DFT results

compound	symmetry	case	measured	method	remark	calculated band gap Eg [eV]
Ni2GaGe2	#59	(100) surface, d_slab = 6.0 Å	-	GGA-PBEsol	-	0.00
AgInTe2	#33	-	AgInTe2 (I-42d): band gap 1.0 eV	TASK	-	1.10
MgLaAgSi2	#119	(100) surface, d_slab = 6.4 Å	-	GGA-PBEsol	-	0.00
CuAsSe2	Pna21	-	-	r2SCAN+D3(BJ)	-	0.39
SrFeO6I	#149	(11-20) surface, d_slab = 10.4 Å	-	BLYP	not the ground state	0.48
BaIn4Ge2	#136	(001) surface, d_slab = 8.9 Å	-	r²SCAN	-	0.00
PtAgBi6	#148	(11-20) surface, d_slab = 3.5 Å	-	HSE	-	0.00
Mg2Pd3Zn	#123	-	-	HSE	-	0.00